DFT results

Compound  Space group  System  Theory  Remark  Result
Si(100)-(2×1), with one Br on each dimer atom  -  etch step (*Si)2(*SiBr)SiBr + HCl(g) → (*Si)2SiBrCl + *SiHBr (HCl breaking the Si-Si dimer bond), 1.18 nm² cell  HSE06-D3(BJ)//r²SCAN+rVV10 with a ωB97M-V cluster correction  r2SCAN+rVV10 missed its lab check on barriers  E_act (adsorbed reactants → TS) 2.28 eV; barrier height relative to the separated reactants 2.09 eV; E_a,rev 1.76 eV; overall energy barrier (largest rise from any state to a later one) 2.28 eV
4H-SiC  P63mc  Sc on Si's site next to interstitial H, 4H polytype, charge 0, Cs symmetry, local vibrational mode: the 2nd highest of 4, a bend or wag of H across its bond to C  RPBE at r²SCAN's lattice  -  harmonic frequency 996 cm-1
amorphous In-Ga oxide (In:Ga = 3:1)  -  In atom (with a share of the trapped electrons; neighbours O at 2.07, 2.09 and 2.20 Å; nearest metal In at 2.71 Å; 3.1 Å from the defect) at an O vacancy holding one H (charge -1; as H on metal; the missing O was bonded to 3 In and 1 Ga; nearest metals In at 2.0 Å, Ga at 2.1 Å, In at 2.5 Å, In at 3.3 Å and In at 3.6 Å)  HSE06 ΔSCF on r²SCAN geometries  not checked against measurements; a learned potential made the glass; it may ionize in a larger cell; metals trap two of the electrons, and in HSE06 such forms are almost never as stable as charge +1; includes a lasting rearrangement of the glass; without the cell's charged background, about 0.2 eV higher per unit of positive charge  ΔBE(In 3d) relative to the In mean in the defect-free film -0.80 eV
clean (110) facet of Mo  -  reaction HfCl4 → HfCl3* + Cl* at a full inhibitor layer of bis(dimethylamino)dimethylsilane (bound by SiMe2(NMe2)2 → SiC6H17N2* + ½ H2; 2.0 per nm²), in-plane cell area 1.54 nm², pressure of the gas 10 Pa  transition-state theory on optB88-vdW//r²SCAN+rVV10  not checked against measurements; from a constrained structure, not a true saddle; the inhibitors move aside, over an unknown barrier; the top may be a constrained point on the way into the layer; with estimated vibrations  log10(r_net / s⁻¹) per site at 150 °C, competing reactions neglected -1.2; log10(r_net / s⁻¹) per site at 250 °C, competing reactions neglected -0.9; log10(r_net / s⁻¹) per site at 350 °C, competing reactions neglected -0.7
encounter complex for gas-phase conversion of MoOF4 and SiH(CH3)3 into MoH(O)F3 and SiF(CH3)3 by ligand exchange  -  spin multiplicity 1  PBE0-D3(BJ)//ωB97X-D3(BJ)  not checked against measurements  298 K enthalpy referenced to the isolated reactants -31.4 kJ mol⁻¹
Zr2Ni2Sn  P4/mbm  -  r²SCAN + spin-orbit coupling  not checked against measurements; the phonons aren't converged; the lattice has imaginary phonons at 295 K in one or more functionals  (ρ₀λ)_a, constant mean free path 36.6 ×10⁻¹⁶ Ω m²; ρ₀λ product along c (constant mean free path approximation) 8.02 ×10⁻¹⁶ Ω m²; product of bulk resistivity and electron mean free path, averaged over current directions, with constant mean free path 16.7 ×10⁻¹⁶ Ω m²
Ge(100)-(2×1), with one OH and one H on each dimer, and every OH on the same side of the row  -  reaction O-H* + Ti(OiPr)4 → O-Ti(OiPr)3* + iPrOH (first ligand exchange), 1.28 nm² cell  ωB97M-V//r²SCAN+rVV10  r2SCAN+rVV10 missed its lab check on barriers; crowded by its periodic images  barrier height referenced to the adsorbed state 0.42 eV; transition state energy with respect to the isolated reactants -0.93 eV; E_a,rev (from adsorbed products) 0.52 eV
reduced-density amorphous InGaZnO4 (ρ = 5.53 g cm⁻³)  -  O atom (neighbours Ga at 1.81 Å (which has 4 O), Ga at 1.83 Å (4 O), In at 2.26 Å (3 O); 2.77 Å from the defect) at an O vacancy holding one H (charge -1; as H on metal; the missing O was bonded to 4 In; nearest metals In at 1.9 Å, In at 2.0 Å, In at 2.5 Å, In at 2.7 Å and Ga at 3.6 Å)  r²SCAN ΔSCF  not checked against measurements; a learned potential made the glass; metals trap two of the electrons, and in HSE06 such forms are almost never as stable as charge +1; includes a lasting rearrangement of the glass; without the cell's charged background, about 0.2 eV higher per unit of positive charge  ΔBE(O 1s) relative to the O mean in the defect-free film 0.12 eV
binding of C3H2O4²⁻ to [Ru(C3H2O4)(H2O)4]⁺ in water to give [Ru(C3H2O4)2(H2O)2]⁻ and 2 H2O  -  ligand, in any protonation state: malonate  LC-ωPBE-D3(BJ)/SMD//B3LYP-D4 with no outer waters  the same calculation in ωB97M-V/SMD missed its lab check; the method's mean absolute error on like measurements is 8.8 log units  log K for binding at 25 °C 21.7
beryllium–magnesium neutral-atom pair in isolation  -  most stable electronic state found within the spin-unrestricted approach  scalar-relativistic PBE0  unlike r2SCAN's  number of spin-up minus spin-down electrons with the atoms 2 Å apart 0.00
amorphous In-Ga-Zn-O (In:Ga:Zn = 2:1:2)  -  Zn atom (bonded to 4 O; 3.91 Å from the defect) at an O vacancy holding one H (charge -1; as H on metal; the missing O was bonded to 3 In and 1 Ga; nearest metals Ga at 1.6 Å, In at 2.2 Å, In at 2.4 Å, In at 2.5 Å and Ga at 3.4 Å)  DFT-r2SCAN  not checked against measurements; a learned potential made the glass; it may ionize in a larger cell; metals trap two of the electrons, and in HSE06 such forms are almost never as stable as charge +1; includes a lasting rearrangement of the glass; without the cell's charged background, about 0.2 eV higher per unit of positive charge; with the core hole its sign may differ  initial-state Zn 1s binding energy relative to the average for zinc in the defect-free film -0.33 eV; initial-state Zn 1s core-level binding energy shift relative to the same atom in the defect-free structure -0.35 eV
amorphous SiO2 with 4.1 OH groups/nm²  -  surface Si atom (bonded to 3 O, and to Si of the adsorbate; 3.3 Å below the adsorbate-free surface's top heavy atom) beside reacted SiCl2 (inserted into a surface Si-O bond), 0.69 nm⁻² coverage  r²SCAN on r²SCAN+rVV10 geometries  one small patch, and a learned potential made the glass; the surface is metastable, as it has a lower form; other products may be lower  ground-state partial charge on Si from Bader analysis 2.59 e; Bader charge on Si in the core-hole state, including the charge of the hole 2.25 e